ScHf6N8 (Fm-3m), dilute Os solute | DFT-r2SCAN | Os solution energy E$_{sol}$ 2.02 eV | Os solution enthalpy at saturation 2.02 eV | Os solute misfit volume ΔV -3.7 Å³
YZr4N6 (Cmcm), dilute Os solute | DFT-r2SCAN | Os solution energy E$_{sol}$ 2.22 eV | Os solution enthalpy at saturation 2.22 eV | Os solute misfit volume ΔV -6.7 Å³
V$_{6}$Fe$_{7}$ (No. 166), osmium dissolved at low concentration | DFT-r2SCAN | Os solution energy E$_{sol}$ -0.50 eV | Os solution enthalpy at saturation 1.07 eV | Os solute misfit volume ΔV 2.0 Å³
MgZr$_{6}$Sn (No. 187), osmium dissolved at low concentration | DFT-r2SCAN | Os solution energy E$_{sol}$ 0.54 eV | Os solution enthalpy at saturation 1.79 eV | Os solute misfit volume ΔV -6.3 Å³